Simulation summary

scalar-relativistic ωB97M-V run on an isolated pair of neutral F and Os atoms, lowest electronic state found, relative to the separate atoms (remark: not checked against measurements; lacks spin-orbit coupling, which matters here) finished: potential energy of interaction with the atoms 0.8 Å apart = 169.3 eV, potential energy of interaction with the atoms 0.9 Å apart = 98.66 eV, potential energy of interaction with the atoms 1 Å apart = 57.80 eV, potential energy of interaction with the atoms 1.1 Å apart = 32.93 eV, potential energy of interaction with the atoms 1.2 Å apart = 17.56 eV, potential energy of interaction with the atoms 1.3 Å apart = 8.240 eV
CCSD(T)//PBE0-D3(BJ) run on gas-phase reaction GaF3(py) → GaF3 + pyridine, py: pyridine finished: reaction enthalpy for bond cleavage at 298 K = 171.5 kJ mol⁻¹
r2SCAN+rVV10 run on hydroxylated α-Al2O3(0001), with 15.3 bridging OH per nm², band of the Mo-Cl stretch of Cl bonded to Mo (2 modes per cell) at the reacting site after the step O-H* + MoCl5 → O-MoCl4* + HCl, 1.4 nm² cell (remark: the product may have lower forms; less sure, as it couples to atoms that were held) finished: contribution of the assigned motion to the band = 58 %
transition-state theory on ωB97M-V//r2SCAN+rVV10 with a CCSD(T) cluster correction run on amorphous SiO2 surface with an OH density of 4.1 nm⁻², etch step (*O)3SiF + HCl(g) → (*O)2SiClF + *OH (HCl breaking the Si-O back bond), initial first coordination shell of one Si: F at 1.59 Å and O at 1.60, 1.63, 1.63 Å, in-plane cell area 1.45 nm² (remark: r2SCAN+rVV10 missed its lab check on barriers; one patch of a glass that a learned potential made; one site of one small amorphous model; the reference surface relaxed to a lower form; the surface is metastable, as it has a lower form) finished: log10 of the rate per vacant site in s⁻¹ for barrier crossing from the gas phase, 1 Torr and 25 °C = -18.7, log10 of the rate per vacant site in s⁻¹ for barrier crossing from the gas phase, 1 Torr and 250 °C = -9.6, log10 of the rate per vacant site in s⁻¹ for barrier crossing from the gas phase, 1 Torr and 600 °C = -4.7, log10 of the first-order rate constant in s⁻¹ for reaction of the adsorbed reactant at 25 °C = -14.4, log10 of the first-order rate constant in s⁻¹ for reaction of the adsorbed reactant at 250 °C = -3.0, log10 of the first-order rate constant in s⁻¹ for reaction of the adsorbed reactant at 600 °C = 3.0
HSE06 (relaxed in HSE06) run on chlorine substituting for oxygen in amorphous indium gallium zinc oxide (In:Ga:Zn = 1:2:1), at the oxygen site bound to gallium at 1.84 and 1.87 Å and to zinc at 2.33 Å before defect formation (remark: a learned potential made the glass; not checked against measurements; one site in one model) finished: (+/−) level's depth below the conduction band minimum = -0.81 eV
PBEsol (partly with r2SCAN force constants) + T-matrix and Boltzmann transport run on wurtzite AlN in P63mc, Ba on Al's site, charge -1, no free-carrier scattering, 1e20 defects/cm³, averaged over directions (remark: the same calculation in r2SCAN missed its lab check on dopants that give free carriers; the defect's scattering is probably a little low; from a small supercell, whose images affect the defect strongly) finished: phonon thermal conductivity at 300 K with mean free paths limited to 20 nm by boundary scattering = 25.8 W/(m·K), phonon thermal conductivity at 300 K with mean free paths limited to 100 nm by boundary scattering = 49.4 W/(m·K), phonon thermal conductivity at 300 K with mean free paths limited to 1000 nm by boundary scattering = 68.9 W/(m·K)
HSE06-D3(BJ)//r2SCAN+rVV10 run on amorphous HfO2 with 6.7 OH per nm², reaction O-H* + HfCl4 → O-HfCl3* + HCl at a full inhibitor layer of hexanethiol (bound by HexSH + OH* → C6H13S* + H2O; 4.2 per nm²), less one molecule per cell,, 1.19 nm² cell (remark: not checked against measurements; one patch of a glass that a learned potential made) finished: reaction energy from the separated reactants to the adsorbed products = -1.56 eV
HSE06 on r2SCAN geometries run on an extra In atom in amorphous Al2O3, charge +2, Fermi level at mid-gap, mean over cells' lowest sites (remark: not checked against measurements; a learned potential made the glass) finished: E_sol (ref. free In atom) = -0.27 eV
r2SCAN meta-GGA run on Pca21-phase Hf0.5Zr0.5O2 doped with 12.5% Al and 6.25% Ti (cation-site basis) and containing 3.12% compensating O vacancies (O-site basis), zero external stress, one Hf13Zr13Al4Ti2O62 SQS supercell, one domain, index 1 for the long axis and 3 for the polar axis, pointing along P relative to fluorite (remark: not checked against measurements; the polar phase is strongly distorted; a more distorted form of the stress-free polar phase is lower; uncertain, as one strain is very soft) finished: piezoelectric charge constant d33 = -7.8 pm/V, piezoelectric charge constant d31 = -15.2 pm/V, piezoelectric charge constant d32 = 1.3 pm/V, piezoelectric charge constant d15 = -18.8 pm/V, piezoelectric charge constant d24 = 3.0 pm/V
r2SCAN + Boltzmann transport with a constant mean free path run on fcc Ir in #225, r²SCAN geometry (remark: this method missed its lab check; the mean Hall coefficient's sign depends on the scattering that is assumed; the bands' parts of the mean Hall coefficient nearly cancel, so unequal scattering could change even its sign) finished: ordinary Hall coefficient for ω_cτ ≪ 1 at 295 K (R_H < 0 for electrons) = -0.111 ×10⁻¹⁰ m³/C
DFT-LDA run on oxygen-deficient ferroelectric o-phase HfO2 (Pca2_1), uncompensated, O-site vacancy fraction 6.25%, no applied stress or strain, modeled with a Hf32O60 cell (remark: not checked against measurements) finished: ε_r^S (static, mean) = 22.1, mean electronic dielectric constant = 6.21, low-frequency dielectric constant along [100], the long axis, at constant strain = 20.5, κ along b (static, fixed strain) = 24.2, κ along the polar axis c (static, fixed strain) = 21.6
LAK on r2SCAN geometries run on amorphous-phase InGaZnO4, H atom (neighbours Ga at 1.64 Å (which has 3 O), Zn at 1.86 Å (2 O); nearest O at 2.53 and 2.73 Å) at an O vacancy holding one H (charge -1; as H on metal; the missing O was bonded to 1 In, 2 Ga and 1 Zn; nearest metals Zn at 1.8 Å, Ga at 2.2 Å, Ga at 2.4 Å, In at 2.5 Å and Ga at 2.9 Å) (remark: such values missed their lab check, which had only other elements; a learned potential made the glass; it may ionize in a larger cell; metals trap two of the electrons, and in HSE06 such forms are almost never as stable as charge +1; includes a lasting rearrangement of the glass) finished: ²H C_Q = 0.053 MHz, asymmetry parameter of the nuclear quadrupole interaction = 0.32
scalar-relativistic MP2 run on isolated neutral Br–Ag atom pair, classical trajectories on the repulsive branch of the lowest potential curve found, at the stated c.m. energy (remark: not checked against measurements) finished: diffusion cross-section Q⁽¹⁾ at E = 100 eV = 4.54 Å², diffusion cross-section Q⁽¹⁾ at E = 300 eV = 2.97 Å², diffusion cross-section Q⁽¹⁾ at E = 1000 eV = 1.68 Å², diffusion cross-section Q⁽¹⁾ at E = 3000 eV = 0.875 Å²
rev-vdW-DF2//r2SCAN+rVV10 run on adsorbed H2S on a bare monoclinic WO3 (001) surface, non-dissociative adsorption, θ = 0.92 nm⁻² (remark: not checked against measurements) finished: adsorption energy, defined as E(adsorbate/surface) − E(surface) − E(free adsorbate) = -0.78 eV
ωB97M-V//PBE0-D3(BJ) run on gas-phase reaction SnH2Me2 → SnH2Me + Me finished: reaction enthalpy for bond cleavage at 298 K = 290.5 kJ mol⁻¹, ΔG_r at 298 K and 1 bar = 243 kJ mol⁻¹, ΔG_r at 500 K and 1 bar = 210 kJ mol⁻¹, ΔG_r at 700 K and 1 bar = 176 kJ mol⁻¹
rev-vdW-DF2//PBE0-D3(BJ) run on gas-phase reaction SiH3OCH(CH3)2 → SiHOCH(CH3)2 + H2 (remark: not checked against measurements) finished: ΔH_298K of reaction = 158.7 kJ mol⁻¹
HSE06 on r2SCAN geometries run on amorphous In-Ga-Zn-O (In:Ga:Zn = 4:1:1), H that isn't a hydroxyl's at interstitial H (charge 0; with a neutral H atom or a hole on O) (remark: a learned potential made the glass; such forms are almost never the stable ones; most sites ionize in HSE06) finished: average isotropic ¹H HFCC for 5 sites = 1015 MHz, lowest ¹H A_iso among 5 sites = 891 MHz, highest isotropic hyperfine constant a_iso of ¹H across 5 sites = 1143 MHz, 1σ spread in A_iso(¹H) across 5 sites = 109 MHz
harmonic transition-state theory on RPBE//rev-vdW-DF2 run on reaction Rh(acac)(cod)* → Rh(CH3C(O)CHC(CH2)O)(cod)* + H* on Rh(111) precovered with 5.1 H per nm², 1.57 nm² cell, acac: acetylacetonate, cod: 1,5-cyclooctadiene (remark: may be too fast, as any rise to the separated fragments isn't counted; the reactant is unbound in this method, so this means little) finished: log₁₀ of the forward rate constant k_f (s⁻¹) at 200 °C = 8.1, log₁₀ of the forward rate constant k_f (s⁻¹) at 300 °C = 8.9, log₁₀ of the forward rate constant k_f (s⁻¹) at 400 °C = 9.5
B2GP-PLYP-D3(BJ)//ωB97X-D3(BJ) run on Ir–SiH3 bond cleavage in gas-phase Ir(SiH3) (remark: not checked against measurements) finished: bond strength (BDE, 0 K) = 3.13 eV
transition-state theory on optB88-vdW//r2SCAN+rVV10 (no better than guessing on published processes) run on bare Ru(0001) vs. amorphous Si3N4, NH2 and NH densities 4.3 and 4.3 nm⁻², initial uptake of tetrakis(dimethylamido)titanium with no inhibitor, precursor supplied at 10 Pa (remark: r2SCAN+rVV10 missed its lab check on sticking probabilities; first steps on ideal surfaces, not a film's selectivity; one patch of a glass that a learned potential made; the slab has a lower form; this approach missed its lab check on selectivity; uptake on Ru(0001) may be too high) finished: orders of magnitude by which uptake on Ru(0001) is faster than on Si3N4 at 150 °C = 1.1, orders of magnitude by which uptake on Ru(0001) is faster than on Si3N4 at 250 °C = 2.4, orders of magnitude by which uptake on Ru(0001) is faster than on Si3N4 at 350 °C = 3.3
DFT-LDA run on Ge-doped monoclinic Hf0.5Zr0.5O2 (P21/c) with 6.25% of cation sites substituted, in-plane lattice fixed to the polar phase's (111) plane at +3% biaxial strain, most stable orientation of this phase, one Hf15Zr15Ge2O64 special quasirandom structure (remark: not checked against measurements) finished: minimum pseudocubic lattice parameter = 4.924 angstrom, second-longest pseudocubic lattice parameter = 5.108 angstrom, longest cell edge in the pseudocubic setting = 5.268 angstrom
GGA-PBEsol run on lanthanum-doped wurtzite Al0.67Sc0.33N (8.33% of cation sites), (0001) film, ε_xx = ε_yy = +3%, single SQS cell (Al28Sc16La4N48) (remark: not checked against measurements) finished: static dielectric tensor component ε_11 = ε_22 at constant strain (3 ∥ c) = 12.29, static relative permittivity ε_r along c at constant strain = 19.40
ωB97M-V//ωB97X-D3(BJ) run on gaseous CoCl(CO), name: carbonylchlorocobalt (remark: not checked against measurements; the double hybrid and the other functionals disagree; spin-contaminated) finished: EA_vert = 1.38 eV
HSE06 hybrid DFT run on wurtzite ZnO, defect pair of a Cu-for-Zn substitution and a missing Zn atom, charge -1, spin 1, about Cs symmetry, nucleus: Zn with 4 O at 1.94 to 1.99 Å, 3.21 Å from the atom with the most spin, mean of 2 alike finished: eQV_zz/h (⁶⁷Zn) = 8.25 MHz, nuclear quadrupole coupling asymmetry η = 0.55, atomic spin population (Voronoi partitioning) = 0.005 electrons, s contribution to the site's PAW-sphere spin magnetisation = -0.003 electrons, integrated p spin density inside the atomic PAW sphere = -0.002 electrons, d-orbital spin population in the atom's PAW sphere = 0.009 electrons
HSE06 hybrid DFT run on h-BN in P63/mmc, vacancy of N, at the measured lattice, charge 0, spin 1/2, about Cs symmetry, nucleus: N with 3 B at 1.44 to 1.45 Å, 3.94 Å from the atom with the most spin, mean of 2 alike finished: nitrogen-14 hyperfine interaction tensor eigenvalue closest to zero = 0.49 MHz, intermediate-magnitude principal value of the ¹⁴N hyperfine tensor = 0.52 MHz, largest-magnitude principal value of the ¹⁴N hyperfine tensor = 1.26 MHz, core spin-polarisation contribution to the ¹⁴N Fermi contact term = -0.16 MHz
scalar-relativistic LDA run on isolated neutral Cl–Nb atom pair, lowest potential curve found, separated-atom asymptote set to zero (remark: not checked against measurements) finished: potential energy of interaction with the atoms 0.6 Å apart = 736.4 eV, potential energy of interaction with the atoms 0.7 Å apart = 454.7 eV, potential energy of interaction with the atoms 0.8 Å apart = 288.3 eV, potential energy of interaction with the atoms 0.9 Å apart = 182.2 eV, potential energy of interaction with the atoms 1 Å apart = 114.2 eV, potential energy of interaction with the atoms 1.1 Å apart = 73.08 eV
scalar-relativistic r2SCAN run on isolated neutral Al–In atom pair, aluminum projectile, indium target at rest, energies in the laboratory system, classical scattering by the repulsive branch of the lowest state identified (remark: not checked against measurements) finished: −(1/N)(dE/dx)_n at E = 123 eV = 144 eV Å², −(1/N)(dE/dx)_n at E = 370 eV = 263 eV Å², −(1/N)(dE/dx)_n at E = 1235 eV = 439 eV Å², −(1/N)(dE/dx)_n at E = 3705 eV = 627 eV Å²
optB88-vdW//rev-vdW-DF2 run on the reaction Mo(N(CH3)2)4(g) + 7/4 CH3OH(g) → Mo(s) + HN(CH3)2(g) + 7/4 CO(g) + 3/2 N2(g) + 6 CH4(g) (remark: this method missed its lab check, putting depositions too far uphill) finished: reaction energy (electronic) = -2.04 eV, Gibbs free energy of reaction at 200 °C and 1 bar partial pressure of each gas = -7.63 eV, Gibbs free energy of reaction at 300 °C and 1 bar partial pressure of each gas = -8.66 eV, Gibbs free energy of reaction at 400 °C and 1 bar partial pressure of each gas = -9.68 eV
r2SCAN meta-GGA run on amorphous In-Ga-Zn-O (In:Ga:Zn = 3:1:1), In atom (bonded to 6 O; 2.58 Å from the defect) at interstitial H (charge -1; as a hydroxyl; nearest metals In at 2.6 Å, In at 2.6 Å, In at 3.2 Å, Ga at 3.3 Å and Zn at 3.7 Å) (remark: such values missed their lab check, which had only other elements; a learned potential made the glass; metals trap two of the electrons, and in HSE06 such forms are almost never as stable as charge +1) finished: C_Q(¹¹⁵In) = 304 MHz, asymmetry parameter of the nuclear quadrupole interaction = 0.58
LAK on r2SCAN geometries run on amorphous In-Ga-Zn-O (In:Ga:Zn = 3:1:2), Zn atom (bonded to 4 O; 3.46 Å from the defect) at an O vacancy holding one H (charge +1; as H on metal; the missing O was bonded to 2 In and 2 Zn; nearest metals Zn at 1.9 Å, In at 2.1 Å, In at 2.9 Å, Zn at 3.1 Å and Ga at 3.1 Å) (remark: such values missed their lab check; a learned potential made the glass) finished: ⁶⁷Zn quadrupole coupling C_Q (eQV_zz/h) = -10.7 MHz
GGA-PBEsol run on ZrO2:Ag (6.25 cat%) in the monoclinic P21/c phase with compensating V_O on 4.69% of sites, zero pressure, one Zr30Ag2O61 SQS (remark: not checked against measurements) finished: mean electronic dielectric constant = 5.30
DFT-LDA run on Pca21-phase ZrO2 doped with 6.25% Y and 3.12% Si (cation-site basis) and containing 1.56% compensating O vacancies (O-site basis), zero external stress, one Zr29Y2SiO63 SQS supercell, one domain, index 1 for the long axis and 3 for the polar axis, pointing along P relative to fluorite (remark: not checked against measurements) finished: elastic stiffness C44 = 69 GPa, elastic stiffness C55 = 67 GPa, elastic stiffness C66 = 105 GPa